DFT results

At the r2SCAN+rVV10 level, RbAcSe2 (R-3m) shows a distance to the next valence band of 0.00 eV.
According to DFT-r2SCAN, MgCu2P4 (Fddd) has a distance to the next valence band of 0.63 eV.